According to MACE-MPA-0 (machine-learned potential), ScGaAu2O6 (P2/m) has a formation energy per atom of -1.46 eV atom⁻¹.